First-principles data

ZnO with 4.17% cation-site Si doping compensated by 4.17% cation-site vacancies in the layered-hexagonal (h-BN-type) phase, layers held planar (0 GPa, Zn₄₄Si₂O₄₈ quasirandom supercell, single configuration) was studied in HSE06 on r2SCAN+rVV10 geometries (remark: this method missed its lab check), where its calculated band-gap energy (counting any defect levels) equals 2.63 eV.
AbbA–CaaC–AccA–CaaC-stacked 4L GaSe (registry given bottom first, anions in caps) was studied in HSE06 on r2SCAN+rVV10 geometries (remark: not checked against measurements), where its calculated band-gap energy equals 2.13 eV.
Al,Sc-codoped polar orthorhombic (Pca2_1) Hf₀.₅Zr₀.₅O₂ with Al on 3.12% and Sc on 3.12% of the cation sites and compensating vacancies on 1.56% of the O sites (zero stress, single Hf₁₅Zr₁₅AlScO₆₃ SQS, lowest-energy unconstrained switching path found, 32 f.u. reversed) was studied in HSE06 on r2SCAN+rVV10 geometries, where its calculated band-gap energy (at the transition state) equals 5.68 eV.
Pca2₁ Hf₀.₅Zr₀.₅O₂ with Al on 6.25% and W on 3.12% of the cation sites (fully relaxed, one Zr₁₅Hf₁₄Al₂WO₆₄ SQS, uniform shift-across (SA) switching path through Pbcm, O passing through the cation planes) was studied in HSE06 on r2SCAN+rVV10 geometries, where its calculated band-gap energy (at the transition state) equals 4.02 eV.
ZrO₂ in the antipolar orthorhombic phase, space group Pbca (No. 61) (εxx = εyy = -1% referred to the polar phase's (011) plane, this phase's own lowest-energy orientation) was studied in GGA-PBEsol (remark: not checked against measurements), where its calculated band-gap energy equals 3.82 eV.
Within HSE06 on r2SCAN+rVV10 geometries, Hf₀.₅Zr₀.₅O₂ (Pca2₁) doped with Sn at 6.25% of the cation sublattice ((001)-oriented film at -2% biaxial strain, single Hf₁₅Zr₁₅Sn₂O₆₄ special quasirandom structure, lowest unconstrained polarization-switching path found for 32 formula units) is found to have a calculated band-gap energy (at the transition state) of 5.51 eV.
wurtzite GaN co-doped with Be (16.7% of cation sites) and Ti (16.7% of cation sites) (0 GPa, Ga₃₂Be₈Ti₈N₄₈ quasirandom supercell, single configuration) was studied in HSE06 on r2SCAN+rVV10 geometries (remark: this method missed its lab check), where its calculated band-gap energy (counting any defect levels) equals 2.82 eV.
monolayer H-MoTe₂ on a polar α-In₂Se₃-type Ga₂Te₃ monolayer (2×2 on √3×√3 cells, rotated by 30°, the polar layer strained to fit, the polar layer's dipole towards H-MoTe2, which lies on its fourfold side) was studied in HSE06 on r2SCAN+rVV10 geometries (remark: not checked against measurements), where its calculated band-gap energy equals 0.71 eV.
Within HSE06 on r2SCAN+rVV10 geometries, wurtzite ZnO alloyed with Be at 25% of the cation sites ((0001)-oriented film at +3% biaxial strain, single Zn₃₆Be₁₂O₄₈ special quasirandom structure, lowest unconstrained polarization-switching path found for 48 formula units) is found to have a calculated band-gap energy (at the transition state) of 3.30 eV.
wurtzite GaN co-doped with Sr (4.17% of cation sites) and Ge (4.17% of cation sites) (0 GPa, Ga₄₄Sr₂Ge₂N₄₈ quasirandom supercell, single configuration) was studied in HSE06 on r2SCAN+rVV10 geometries (remark: this method missed its lab check), where its calculated band-gap energy (counting any defect levels) equals 2.86 eV.
BaZrO₃ perovskite (2 In_Zr + 1 O vacancy per 8 f.u.) (most stable configuration found, fully relaxed cell, orthorhombic Pmm2) was studied in DD-PBE0 on r2SCAN+rVV10 geometries (remark: not checked against measurements; its symmetry isn't settled), where its calculated band-gap energy equals 3.96 eV.
Within HSE06 on r2SCAN+rVV10 geometries, zinc blende GaN with Mg on 25% of the cation sites and W on 8.33% of the cation sites (stress-free, one quasi-random Ga32Mg12W4N48 cell) (remark: this method missed its lab check) is found to have a calculated band-gap energy (counting any defect levels) of 2.16 eV.